Task: estimate the r2SCAN meta-GGA result for BaGa2Se2S2 [Cccm, no. 66].
Answer: formation energy -1.3 eV/atom

Q: What does r2SCAN meta-GGA give for SrIBrF [I4/mmm, no. 139]?
A: The formation energy is -2.5 eV/atom.

Task: estimate the r2SCAN meta-GGA result for Pa2O3N [P-4m2, no. 115].
Answer: formation energy -3.4 eV/atom

Task: estimate the DFT (PBEsol) result for Na3BO3 [Imm2, no. 44].
Answer: formation energy -2.0 eV/atom